Q: What does r2SCAN + T-matrix and Boltzmann transport give for Cd on Si's site in 4H-SiC [P63mc] (4H polytype, hexagonal (h) Si site, charge -2, no free-carrier scattering, 1e20 defects/cm³) (remark: this method missed its lab check on dopants that give free carriers; the defect's scattering is probably a little low)?
A: The lattice thermal conductivity perpendicular to the c axis at room temperature is 169 W/(m K) and the phonon thermal conductivity parallel to the c-axis at room temperature is 147 W/(m K).